First-principles data

formula & space group & system & experimental value & theory & result \\
\hline
Rb$_2$MgNiCl$_6$ & P$\bar{3}$m1 & - & - & r²SCAN+rVV10 & formation energy -1.97 eV/atom \\
Li$_2$Al$_4$O$_7$ & C2/m & - & - & r²SCAN & net magnetization 0.00 μB/atom \\
MgSiO$_2$(OH)$_2$ & Pm & - & - & r²SCAN+D3 & volume 7.6 Å^3/atom \\
Ag$_2$HgS$_2$ & C2/c & - & Ag2HgS2 (imiterite, P21/c): density = 7.85 g/cm³ & r²SCAN+rVV10 & volumetric mass density 6.66 g/cm3; cohesive energy 2.74 eV/atom \\
CaS·2H2O & P4mm & compare: mixture & - & RPBE against the same mixture & ΔE$_{RPBE}$ vs. competing-phase mixture 103 meV per atom \\
Cl$_6$K$_2$NiV & I4/m & - & - & r²SCAN+rVV10 & largest atomic magnetic moment 2.37 μ_B; μ$_{0M}$ 0.00 T; E(lowest non-FM order) − E(FM) -34 meV per magnetic atom \\
CsMgScF$_6$ & Imma & - & - & HSE06 & calculated direct gap E$_g$^dir 8.71 eV \\
ordered Cs$_{0.5}$Na$_{0.5}$F & Pna2$_1$ & - & - & r²SCAN & formation energy -2.80 eV/atom \\